We ran DFT-PBEsol on trinickel tetrasulfide (No. 227) and found that its D$_{calc}$ is 5.016 g cm⁻³, its mean nearest-neighbour (NN) spacing is 2.180 Å, its cell length a is 9.306 Å and its average distance from the S site to its 4 nearest neighbors is 2.226 Å. In experiments on Ni3S4 (Fd-3m), the density is 4.74 g/cm³ (polydymite) and a = 9.47 Å (cF56).

When CTiO$_4$ (No. 31) is calculated with DFT-PBE, the D$_{calc}$ is 2.513 g cm⁻³, the mean nearest-neighbour (NN) spacing is 1.511 Å, the cell length a is 2.652 Å, the unit cell dimension b is 10.28 Å, the unit cell dimension c is 6.003 Å and the average distance from the C site to its 6 nearest neighbors is 2.084 Å.

When ordered Ga$_{0.75}$In$_{0.25}$P (No. 156) is calculated with DFT-PBEsol, the D$_{calc}$ is 4.350 g cm⁻³, the mean nearest-neighbour (NN) spacing is 2.378 Å, the cell length a is 3.907 Å, the unit cell dimension c is 12.93 Å and the average distance from the P site to its 4 nearest neighbors is 2.405 Å.

We ran DFT-r2SCAN on palladous oxide (No. 186) and found that its D$_{calc}$ is 8.257 g cm⁻³, its mean nearest-neighbour (NN) spacing is 1.956 Å, its cell length a is 2.940 Å, its unit cell dimension c is 6.578 Å and its shortest interatomic distance involving Pd is 1.956 Å. Experimentally, PdO (tetragonal, P42/mmc) has a density of 8.3 g/cm³ (298 K).

When IrCu$_5$ (No. 166) is calculated with DFT-PBE, the D$_{calc}$ is 10.38 g cm⁻³, the mean nearest-neighbour (NN) spacing is 2.437 Å, the cell length a is 4.370 Å, the unit cell dimension c is 14.80 Å and the average distance from the Ir site to its 8 nearest neighbors is 2.531 Å.

When TaNbWSi$_6$ (No. 3) is calculated with DFT-PBE, the D$_{calc}$ is 8.066 g cm⁻³, the mean nearest-neighbour (NN) spacing is 2.563 Å, the cell length a is 4.741 Å, the unit cell dimension b is 6.563 Å, the unit cell dimension c is 4.773 Å and the interaxial angle β in the conventional cell is 119.8 degrees.

When spinel cadmium indium oxide (+2.4% biaxial strain parallel to (001)) is calculated with DFT-PBE, the D$_{calc}$ is 6.534 g cm⁻³, the mean nearest-neighbour (NN) spacing is 2.206 Å, the smallest first-neighbour distance of oxygen is 2.198 Å, the maximum distance from O to its first-shell neighbors is 2.252 Å and the ε$_{zz}$ (z normal to the (001) plane) is -3.125 %. In the lab, unstrained CdIn2O4 (spinel, Fd-3m) shows a density of 6.92 g/cm³ (powder).

When AuNiPdIn (P3m1) is calculated with DFT-PBEsol, the D$_{calc}$ is 12.49 g cm⁻³, the mean nearest-neighbour (NN) spacing is 2.644 Å, the cell length a is 2.925 Å, the unit cell dimension c is 8.559 Å and the average distance from the In site to its 3 nearest neighbors is 2.596 Å.